Within transition-state theory on rev-vdW-DF2//r2SCAN+rVV10, MoO2Cl2 adsorbed on a full inhibitor layer of phenol (bound by phenol → C6H5O* + ½ H2; 2.6 per nm²), less one molecule per cell, on bare molybdenum(110) (at a gas pressure of 10 Pa, in a 1.54 nm² simulation cell) (remark: not checked against measurements; with estimated vibrations) is found to have a log10 θ_eq of the intact molecule at 400 °C, neglecting reactions of 0.0. Within HSE06 hybrid DFT, a Ga dangling bond (backed by two As and one O) with added H near the interface of Al2O3 on Ga-terminated GaAs(001) (in GaAs, 0.5 Å from the lower cation-terminated GaAs(001)/Al₂O₃ interface (no. 2)) (remark: one site in one model; a lower structure may be missing; not checked against measurements) is found to have a ΔE(passivation) with H₂ molecules as the source or sink of atoms, for ε_F at midgap in GaAs (negative values exothermic) of -0.72 eV. the electron-induced cleavage of a free Fe(CO)₄(OH₂) molecule into neutral Fe(CO)₃(OH₂), the CO⁺ fragment ion and 2 outgoing electrons was studied in B2GP-PLYP-D3(BJ)//ωB97X-D3(BJ) (remark: not checked against measurements; the double hybrid and the other functionals disagree; spin-contaminated), where its E_th (thermochemical, 0 K) equals 16.91 eV. The band of the scissor of SiH2 bonded to two Si (one mode per cell) at the reacting site after the step Si2H6(g) → Si2H5* + H* (at an adatom and the nearest rest atom (bare Si and bare Si)) on clean Si(111)-2×2 with adatoms (supercell cross-section 1.5 nm²) was studied in GGA-PBEsol (remark: the product may have lower forms), where its harmonic normal-mode frequency equals 854 cm-1. A gallium substitutional on titanium (Ga_Ti) in rutile (titanium(IV) oxide) (spin-1/2 center with charge 0 and roughly C1 symmetry) was studied in PBEsol on HSE06 geometries, where its summed spin population Σρ(Ga) equals -0.01 electrons, its summed spin population Σρ(O) equals 1.10 electrons and its summed spin population Σρ(Ti) equals -0.10 electrons. O on N's site next to P on Si's site in beta-Si3N4 [P63/m] (charge +1, spin 1/2, on the N site with 3 Si at a mean 1.73 Å, about Cs symmetry, nucleus: N with 1 P at 1.65 Å and 2 Si at 1.78 Å, 1.65 Å from the atom with the most spin) was studied in HSE06 hybrid DFT (remark: this charge is never the stable one), where its integrated p spin density inside the atomic PAW sphere equals 0.092 electrons. The etch step (*Ge)2(*GeH)GeH + HF(g) + H2O(g) → (*Ge)2(*GeH)GeF + H2(g) + H2O(g) (HF replacing H, with H2O as the proton's relay) on Ge(100)-2×1 with the dangling bond of every dimer atom saturated by one H (supercell cross-section 1.28 nm²) was studied in HSE06-D3(BJ)//r2SCAN+rVV10 (remark: not checked against measurements), where its total binding energy of the two coadsorbed reactants relative to the free molecules and surface (negative if bound) equals -0.73 eV, its E_rxn (non-interacting products minus non-interacting reactants) equals -0.21 eV, its energy change on forming the adsorbed products from the separated reactants equals -0.69 eV and its E_des (both gaseous products together) equals 0.48 eV. A tantalum substitutional on hafnium complexed with nitrogen at an interstitial site (Ta_Hf–Nᵢ) in monoclinic hafnium(IV) oxide [P2₁/c, No. 14] (C1-symmetric defect at the 3-fold O site, q = 0) was studied in RPBE at r2SCAN's lattice, where its N–O bond length at the defect equals 1.500 Å. Within r2SCAN meta-GGA, a Zn atom (bonded to 5 O; 3.38 Å from the defect) at interstitial H (charge +1; as a hydroxyl; nearest metals Ga at 2.3 Å, Zn at 2.4 Å, Ga at 2.5 Å, Ga at 2.9 Å and In at 3.3 Å) in non-crystalline In–Ga–Zn oxide with [In]:[Ga]:[Zn] = 2:1:2 (remark: not checked against measurements; a learned potential made the glass; includes a lasting rearrangement of the glass; without the cell's charged background, about 0.2 eV higher per unit of positive charge; with the core hole its sign may differ) is found to have a Zn 1s binding energy shift in the initial-state approximation, relative to the Zn mean in the pristine film of -0.17 eV and a change in the atom's initial-state Zn 1s binding energy on introducing the defect of -0.04 eV. the gas-phase silylation CuCl + SiH2Cl2 → Cu(SiHCl2) + HCl was studied in transition-state theory with Eckart tunneling on PW6B95-D3(BJ)//ωB97X-D3(BJ) (remark: not checked against measurements), where its base-10 logarithm of the limiting high-pressure rate constant k_∞ in cm³ molecule⁻¹ s⁻¹ at 100 °C equals -24.4, its base-10 logarithm of the limiting high-pressure rate constant k_∞ in cm³ molecule⁻¹ s⁻¹ at 200 °C equals -21.9, its base-10 logarithm of the limiting high-pressure rate constant k_∞ in cm³ molecule⁻¹ s⁻¹ at 300 °C equals -20.3 and its base-10 logarithm of the limiting high-pressure rate constant k_∞ in cm³ molecule⁻¹ s⁻¹ at 400 °C equals -19.2. Within LAK on r2SCAN geometries, an O atom (bonded to 1 Ga and 3 Zn at 1.86 to 2.19 Å) in amorphous Ga-Zn oxide (Ga:Zn = 1:1) (defect-free, quenched sample 2) (remark: such values missed their lab check; a learned potential made the glass) is found to have a C_Q(¹⁷O) of 2.64 MHz. Within r2SCAN meta-GGA, LaPd3S4 [Pm-3n] (r2SCAN structure) is found to have an average Fermi velocity of 3.52 ×10⁵ m/s. Within RPBE//r2SCAN+rVV10, the reaction Co(CO)3(NO) → Co(CO)3* + NO* on bare copper(111) (simulation cell cross-section 0.88 nm²) (remark: r2SCAN+rVV10 missed its lab check on barriers; a structure isn't fully relaxed) is found to have an energy barrier with respect to the adsorbed state of 0.18 eV and a saddle-point energy relative to the isolated reactants of 1.33 eV. A Ga atom (bonded to 4 O; 2.77 Å from the defect) at interstitial H (charge -1; as a hydroxyl; nearest metals Zn at 2.5 Å, Ga at 2.6 Å, Zn at 2.6 Å, Ga at 2.8 Å and In at 2.8 Å) in a-InGaZnO₄ obtained at a quenching rate of 270 K ps⁻¹ was studied in LAK on r2SCAN geometries (remark: such values missed their lab check; a learned potential made the glass; it may ionize in a larger cell; metals trap two of the electrons, and in HSE06 such forms are almost never as stable as charge +1), where its ⁷¹Ga QCC (C_Q) equals -19.9 MHz. Within r2SCAN-D4//ωB97X-D3(BJ), the gas-phase dissociative electron attachment e⁻ + GeMe2Et → GeMeEt + CH3⁻ (remark: not checked against measurements) is found to have an E_th (thermochemical, 0 K) of 2.19 eV. A nitrogen substitutional on oxygen (N_O) in sapphire (aluminum(III) oxide) (charge state +5, N relaxed off-center, resembling an interstitial–vacancy pair) was studied in HSE06 hybrid DFT, where its minimum principal value of the onsite force-constant tensor Φ_ii of the nitrogen atom equals 7.9 eV/Å², its on-site IFC of N (intermediate axis) equals 57.5 eV/Å² and its on-site spring constant k_max of nitrogen in the direction of greatest stiffness equals 63.2 eV/Å². A Zn atom (bonded to 4 O; 3.04 Å from the defect) at interstitial H (charge -1; as H on metal; nearest metals In at 1.8 Å, In at 2.0 Å, Zn at 3.0 Å, Zn at 3.0 Å and Zn at 3.2 Å) in non-crystalline In–Ga–Zn oxide with [In]:[Ga]:[Zn] = 1:1:4 was studied in r2SCAN meta-GGA (remark: such values missed their lab check; a learned potential made the glass; usually not the lowest form at this charge; includes a lasting rearrangement of the glass), where its zinc-67 quadrupolar coupling C_Q equals -9.4 MHz and its η_Q equals 0.39. Within r2SCAN+rVV10, one H2 molecule in amorphous organosilicate dielectric (SiCOH) averaging 0.33 methyl groups per silicon atom (simulated as Si₃₀C₁₀O₅₅H₃₀) (site of lowest insertion energy in one supercell, nearest atom of the unperturbed glass 2.97 Å from its center, tightest contact H–O 2.78 Å) (remark: not checked against measurements; the glass is a bond-switching model) is found to have a solution energy E_sol (gas-phase reference, negative = bound) of -0.11 eV and an E_sol(with ZPE) − E_sol(without ZPE) of 0.05 eV. An Al atom (in CH3AlCl; bonded to Cl and C, and to O and 2 Ir of the surface) of reacted AlMe2Cl (split into CH3AlCl (on Ir and O) and CH3 (on O)) on (2×2)-O_fcc/Ir(111) at θ_O = 0.25 (θ = 0.98 nm⁻²) was studied in RPBE ΔSCF on r2SCAN+rVV10 geometries (remark: not checked against measurements; other products may be lower), where its Al 2p3/2 binding energy plus the adsorbate-free surface's work function, minus the 2p3/2 binding energy of Al bonded to 2 C and Cl in gaseous AlMe2Cl equals -1.41 eV. Within rev-vdW-DF2, MoO₂I₂(a) → MoOI₂(a) + O(a) on the Si-terminated (112) face of the tetragonal polymorph of MoSi₂ (remark: the surface itself rearranges) is found to have a Mo-O bond length in the transition state (breaking bond) of 2.72 Å, a ν_imag of the transition state (magnitude, slab frozen) of 77 cm-1, a total net Bader charge of the adsorbed species in the TS geometry of -2.62 e and a ΔE_ZPE‡ for the forward reaction of 0.00 eV. Within HSE06 on r2SCAN geometries, an O atom (bonded to 2 In and 2 Zn; 2.97 Å from the defect) at interstitial H (charge +1; as a hydroxyl; nearest metals Zn at 2.3 Å, Zn at 2.3 Å, In at 2.6 Å, In at 2.9 Å and In at 3.0 Å) in amorphous In-Ga-Zn oxide (In:Ga:Zn = 3:1:2) (remark: such values missed their lab check; a learned potential made the glass) is found to have a C_Q(¹⁷O) of -2.08 MHz. the redox pair [Ru(SO₄)(H₂O)₅]⁺/[Ru(SO₄)(H₂O)₅]⁰ (aqueous, n = 1) (ligand, in any protonation state: sulfate) was studied in r2SCAN-D4/SMD//B3LYP-D4 with 12 explicit outer waters (remark: the method's mean absolute error on like measurements is 0.30 V; a structure keeps a stray imaginary mode), where its E°_red (vs. SHE) equals -0.24 V. Within PBEsol ΔSCF on HSE06 geometries, an O atom (bonded to 1 H at 0.97 Å, 2 Zn at 2.10 to 2.12 Å and 1 Hf at 2.25 Å; bonded to the added H; 1.3 Å into the amorphous InGaZn4O7 from the interface) at an O vacancy with added 2 H (charge +4; 1.2 Å into the amorphous InGaZn4O7 from the interface) in a stack of amorphous HfO2 on amorphous InGaZn4O7 (remark: atoms' shifts narrowly missed their lab check; one small model of the interface; includes a wider rearrangement of the stack; the passivant doesn't stay bonded at the defect) is found to have an O 1s BE shift vs. the same atom without the defect of 2.49 eV, a ΔE_B^initial(O 1s) vs. the same atom without the defect of 1.81 eV and an O 1s chemical shift due to final-state effects, relative to the same atom in the defect-free system of 0.68 eV. Within r2SCAN+rVV10, Gd,Si-codoped m-ZrO₂ (P21/c), 6.25% Gd and 3.12% Si per cation site, compensating V_O on 1.56% of O sites (cell and ions relaxed to zero stress, single Zr₂₉Gd₂SiO₆₃ SQS cell) (remark: not checked against measurements) is found to have an average high-frequency dielectric constant ε_∞ of 4.73.